DFT results

ωB97M-V//r2SCAN+rVV10 gives ZrCp(NMe2)3 adsorbed on amorphous SiO2 with 4.1 OH per nm² (adsorbed as the whole molecule, 0.69 per square nanometre) (remark: the same calculation in r2SCAN+rVV10 missed its lab check; one small patch, and a learned potential made the glass; the surface is metastable, as it has a lower form; at best metastable, as a reacted form is lower in r2SCAN+rVV10) an E_ads (negative for stable adsorption) of -1.31 eV. HSE06-D3//r2SCAN+rVV10 gives GeH4 adsorbed on hydroxylated monoclinic HfO2(-111), with 2.3 terminal OH, 2.3 bridging OH and 2.3 H2O per nm² (adsorbed as the whole molecule, 0.76 per square nanometre) (remark: not checked against measurements) an E_ads (negative for stable adsorption) of -0.45 eV. RPBE-D3//r2SCAN+rVV10 gives Hf(NEtMe)4 adsorbed on amorphous Al2O3 with 7.2 F per nm² (adsorbed as the whole molecule, 0.45 per square nanometre) (remark: not checked against measurements; one small patch, and a learned potential made the glass; the surface is metastable, as it has a lower form; a bond of the surface opens) an E_ads (negative for stable adsorption) of -2.35 eV. rev-vdW-DF2//r2SCAN+rVV10 gives MeOH adsorbed on Si(100)-(2×1), with one H on each dimer atom (coverage 0.85 per nm², intact) (remark: not checked against measurements) an E_ads (negative for stable adsorption) of -0.27 eV. rev-vdW-DF2 gives CO2 adsorbed on Mo(110) precovered with 10.7 CO per nm² (1.12 nm² cell) (remark: this method missed its lab check on clean surfaces) an adsorption energy (negative values indicate binding) of -0.13 eV. rev-vdW-DF2 predicts that HMe-amd adsorbed on Ir(111) (HMe-amd: N,N'-dimethylacetamidine) (remark: this method missed its lab check) has an adsorption energy (negative values indicate binding) of -2.24 eV and a formation energy (gas-phase references: CH4, NH3, H2) of 2.31 eV. rev-vdW-DF2//r2SCAN+rVV10 predicts that 3-hexyne adsorbed on β-Si3N4(0001) with 6.0 F and 6.0 NH per nm² (adsorbed as the whole molecule, 0.67 per square nanometre) (remark: not checked against measurements) has an E_ads (negative for stable adsorption) of -0.44 eV. r2SCAN+rVV10//rev-vdW-DF2 gives Ru(chd)(CO)3 adsorbed on Ru(0001) precovered with 10.1 O per nm² (1.59 nm² cell, chd: 1,3-cyclohexadiene) (remark: the same calculation in rev-vdW-DF2 missed its lab check on clean surfaces) an adsorption energy (negative values indicate binding) of -2.35 eV and a shift in adsorption energy vs. the clean surface (positive if weaker) of 2.04 eV.